First-principles data

- Pd(100) surface carrying 3.3 adsorbed chlorine atoms per nm², with no termination before adsorption, reaction Cl(g) → Cl(surface), 1.21 nm² cell: rev-vdW-DF2//r²SCAN+rVV10 (remark: r2SCAN+rVV10 missed its lab check; its electronic state is in doubt; r2SCAN+rVV10's magnetism here may be an artefact) cumulative average reaction energy up to this coverage, starting from zero -3.47 eV
- wurtzite AlN (P63mc), Ni on Al's site, charge -1, spin 1, about Cs symmetry, nucleus: Al with 4 N at 1.89 to 1.90 Å, 4.95 Å from the atom with the most spin: DD-PBE0 on HSE06 geometries (remark: the isotropic part lacks core polarization) isotropic component of the aluminum-27 hyperfine interaction 1.53 MHz, axial part b of the aluminum-27 hyperfine interaction (A∥ = A_iso + 2b) 0.33 MHz
- single zinc adatom at an A-type step, with its square microfacet, on Re(0001): transition-state theory on PBEsol with r²SCAN+rVV10's prefactor (remark: the same calculation in r2SCAN+rVV10 missed its lab check on barriers) intralayer hop rate per path on the terrace, 25 °C 2.6e+10 s⁻¹, intralayer hop rate per path on the terrace, 100 °C 6.3e+10 s⁻¹
- amorphous In-Ga-Zn oxide (In:Ga:Zn = 5:1:6), nearest metal to an H on metal at an O vacancy holding one H (charge +1): HSE06 on r²SCAN geometries (remark: such values missed their lab check; a learned potential made the glass; some sites include a lasting rearrangement of the glass) ⁶⁷Zn nuclear quadrupole coupling constant C_Q (mean absolute value, 8 sites with Zn in that position) 17.3 MHz, 8-site minimum of the magnitude of C_Q = eQV_zz/h for Zn-67 where the atom in question is Zn 10.7 MHz, greatest magnitude of C_Q = e²qQ/h for ⁶⁷Zn among 8 sites where the species is Zn 26.2 MHz, site-to-site variation in the absolute ⁶⁷Zn quadrupole coupling constant C_Q (1σ, 8 zinc sites) 5.1 MHz